Calculated properties

formula & symmetry & system & theory & remark & result \\
\hline
a-SiO$_2$ with one OH per six Si and one extra Y atom & - & defect charge +2, E$_F$ at mid-gap, mean over cells (lowest-energy site in each) & DFT-r2SCAN & not checked against measurements; the glass is a bond-switching model & solution energy (against bulk Y) -0.90 eV; solution energy (against a free Y atom) -5.01 eV \\
MoC & No. 187 & Cr incorporated on the Mo sublattice (Cr$_{Mo}$), chemical-potential range limited by precipitation of the pure elements or by vacancies forming spontaneously, without other compounds as competing phases & DFT-r2SCAN & not checked against measurements & solution energy (Mo-rich, Cr from bulk Cr) 1.00 eV; solution energy (C-rich, Cr from bulk Cr) 0.57 eV \\